DFT results

formula  system  theory  atomic spin population (Voronoi partitioning) [electrons]
Si  aluminum–gallium complex (AlSi–GaSi), charge -1, spin 1/2, about C3v symmetry, nucleus: Si with 3 Si at 2.34 to 2.35 Å and 1 Al at 2.41 Å, 4.04 Å from the atom with the most spin, mean of 3 alike  r2SCAN on HSE06 geometries  0.025